Simulation summary

[ωB97M-V/C-PCM//B3LYP-D4] Si-Si bond-breaking attack of NH2O⁻(aq) on the SiH2F-SiH3 cluster model of silicon, extra explicit waters: 3, etchant: 1 M, mechanism: associative (remark: this method missed its lab check; the change with temperature is unreliable; rough, as its top isn't a saddle): log10 of the Eyring rate constant per bond (s⁻¹) at 80 °C and 1 M etchant = 1.2
[r2SCAN] amorphous indium gallium zinc oxide with an atomic ratio of In:Ga:Zn = 1:2:1, O atom (bonded to 1 In and 2 Ga; 3.74 Å from the defect) at interstitial H (charge -1; as H on metal; nearest metals In at 1.7 Å, Ga at 1.8 Å, Ga at 2.5 Å, Zn at 3.1 Å and Ga at 3.4 Å) (remark: not checked against measurements; a learned potential made the glass; usually not the lowest form at this charge; includes a lasting rearrangement of the glass; without the cell's charged background, about 0.2 eV higher per unit of positive charge; with the core hole its sign may differ): initial-state O 1s core-level shift (CLS) from the mean O binding energy in the defect-free film = -0.09 eV, defect-induced initial-state shift in the O 1s binding energy of the same atom = 0.16 eV
[r2SCAN molecular dynamics] fluorinated monoclinic HfO2(001), with 7.6 bridging F per nm², then modified (O replaced by 2 F: 0.9 per nm²), recoil ejection of HfF from the surface, kick along the outward normal to the group HfF as a whole with ligands that it shared with its neighbours, which has 5 Hf-O, 1 Hf-F and 1 F-Hf bonds to the surface and whose Hf lies 2.23 Å below the highest atom, 1.06 nm² cell at 0 K, one trajectory after a recoil of 27.05 eV, the departing fragment being the kicked atoms with any ligands that hung on them, less any that have broken away: peak binding force on the escaping fragment = 8.08 eV/Å, height of the departing fragment above its starting position at the greatest restoring force = 0.60 Å
[r2SCAN on r2SCAN+rVV10 geometries] freestanding ZrO2 membrane with (111) faces and 5 cation layers, derived from the cubic Fm-3m polymorph, 2 O replaced by 2 F apiece on each surface per 45 Å² cell (remark: not checked against measurements; the film left that phase as it relaxed, and what it became depends on the search; the bare film was held to its symmetry): total-energy change per oxygen atom of the bare film replaced by 2 F, with uptake of HF and release of H2O (exothermic if negative) = -2.427 eV